Computed values

CrMnIrSi (space group F-43m, no. 216), (110) face, 4.1-Å-thick slab by HSEsol → electronic density of states near the Fermi level (within about 0.2 eV) 0.300 states/eV per atom, near-EF spin polarization -2.07 %, max. atomic spin moment ms 4.410 μB
YSc4Pd5 (space group P4/mmm, no. 123), (101) face, 13.0-Å-thick slab by r2SCAN → electronic density of states near the Fermi level (within about 0.2 eV) 0.587 states/eV per atom
TiAu2 (space group I4/mmm) by r2SCAN → electronic density of states near the Fermi level (within about 0.2 eV) 0.454 states/eV per atom, avg. Fermi velocity vF 3.345 10⁵ m/s, near-EF spin polarization 44.19 %, max. atomic spin moment ms 0.484 μB
TiPd4 (space group I4/m, no. 87), (110) face, 13.1-Å-thick slab by r2SCAN → electronic density of states near the Fermi level (within about 0.2 eV) 0.856 states/eV per atom
TiMnAl2 (space group P4/mmm, no. 123), (110) face, 3.9-Å-thick slab by HSE06 → electronic density of states near the Fermi level (within about 0.2 eV) 0.277 states/eV per atom, near-EF spin polarization -30.56 %, max. atomic spin moment ms 4.201 μB
TiPt2Al (space group P4/mmm, no. 123), (110) face, 8.0-Å-thick slab by r2SCAN → electronic density of states near the Fermi level (within about 0.2 eV) 0.737 states/eV per atom
Sc4PtAu2Zn (space group R-3m, no. 166) by HSE06 → electronic density of states near the Fermi level (within about 0.2 eV) 0.462 states/eV per atom
RuRh2Co (space group R-3m), (11-20) surface, 7.9 Å film by vdW-DF → electronic density of states near the Fermi level (within about 0.2 eV) 1.421 states/eV per atom, near-EF spin polarization -12.86 %, max. atomic spin moment ms 1.835 μB
Pt4Ag (space group C2/m) by r2SCAN → electronic density of states near the Fermi level (within about 0.2 eV) 1.325 states/eV per atom
Mg2RhAu (space group P4/mmm), (110) surface, 13.7 Å film by WC → electronic density of states near the Fermi level (within about 0.2 eV) 0.341 states/eV per atom
WRuNi2 (space group I4/mmm, no. 139), (100) face, 7.3-Å-thick slab by r2SCAN → electronic density of states near the Fermi level (within about 0.2 eV) 0.990 states/eV per atom
Y6C2N (space group C2/m, no. 12), (010) face, 3.5-Å-thick slab by HSE06 → electronic density of states near the Fermi level (within about 0.2 eV) 0.660 states/eV per atom
Ti3V (space group Cmcm, no. 63) by PBEsol → electronic density of states near the Fermi level (within about 0.2 eV) 1.243 states/eV per atom
La3NiSi3 (space group Imm2, no. 44), (010) face, 4.3-Å-thick slab by EV93 → electronic density of states near the Fermi level (within about 0.2 eV) 1.078 states/eV per atom
Pt4Cu (space group I4/m, no. 87) by MS-B86bl → electronic density of states near the Fermi level (within about 0.2 eV) 1.238 states/eV per atom
Y2AgSe (space group Cmcm, no. 63), (001) face, 8.3-Å-thick slab by r2SCAN → electronic density of states near the Fermi level (within about 0.2 eV) 0.667 states/eV per atom